Simulation summary

According to GGA-PBE, the (0001) facet of rhombohedral Bi in R-3m (7.7 Å thick layer) has a work function of 3.9 eV. In the lab, Bi (R-3m) shows a work function of 4.22 eV (photoelectric). According to r²SCAN, Ge substituting for Sb in Hf6NiSb2 in P31m (1 in 6) (remark: doubtful: it includes the strain energy of another functional's geometry) has a substitution energy of -0.1 eV.